{"compound": "monoclinic Ca2 Nb1 O7 Ta1", "space_group": "#8", "method": "HLE16", "remark": "doubtful", "m_e* [mₑ]": 3.02}
{"compound": "orthorhombic Al1 Ir1 S1", "space_group": "#31", "method": "TASK", "m_e* [mₑ]": 0.63}
{"compound": "trigonal O6 Pb1 Ra1 Se1", "space_group": "#149", "method": "DFT-PBEsol", "m_e* [mₑ]": 0.38}
{"compound": "NaRbTa2S4", "space_group": "P-3m1", "method": "DFT-r2SCAN", "m_e* [mₑ]": 0.87}
{"compound": "monoclinic Cs4 H4 S3 Se1", "space_group": "#8", "method": "r2SCAN+D3(BJ)-ATM", "m_e* [mₑ]": 0.41}
{"compound": "tetragonal K1 N4 Na1 Ti1 W1", "space_group": "#82", "method": "DFT-r2SCAN", "m_e* [mₑ]": 1.08}
{"compound": "rhombohedral Bi1 Hf2 Na1 O6", "space_group": "#146", "method": "r2SCAN+D3(BJ)-ATM", "m_e* [mₑ]": 0.58}
{"compound": "rhombohedral As1 Au1 Sr2", "space_group": "#166", "method": "DFT-PBEsol", "remark": "doubtful: the gap is so narrow that the bands may be inverted", "m_e* [mₑ]": 0.19}
{"compound": "LiNiBr4", "space_group": "I-4", "method": "PBEsol+SOC", "remark": "not the ground state; doubtful", "m_e* [mₑ]": 2.44}
{"compound": "monoclinic ordered CaAl₀.₅Ga₀.₅SbO₅", "space_group": "#5", "method": "EV93", "m_e* [mₑ]": 0.42}
{"compound": "Cs3H2F", "space_group": "Immm", "method": "DFT-PBEsol", "remark": "doubtful", "m_e* [mₑ]": 0.77}
{"compound": "Al5PBi2Sb2", "space_group": "Imm2", "method": "DFT-r2SCAN", "m_e* [mₑ]": 0.12}